Computed values

| Crystal | Space group | System | Method | Result |
|---|---|---|---|---|
| In₂PbZnCl₆ | R3̄, no. 148 | fixed In₂PbMnCl₆ cell | r2SCAN meta-GGA | mean distance to the nearest neighbour 2.650 Å; mean distance from the Zn site to its 6 nearest neighbours 2.478 Å |
| SrMgSn₂Se₄ | Cmmm, no. 65 | (100) in-plane biaxial strain of +3%, no out-of-plane cell relaxation | r²SCAN-L | energy relative to the unstrained cell 15.32 meV/atom; mean in-plane stress, positive in tension 3.087 GPa |
| V₂Ru | P3̄m1, no. 164 | - | MACE-MPA-0 (machine-learned potential) | lowest optical phonon at the zone centre (negative if imaginary) 173.5 cm⁻¹ |
| TaTi₂SiC₄ | P3m1, no. 156 | - | DFT-LDA | density of states within about 0.2 eV of the Fermi level 0.361 states/eV per atom |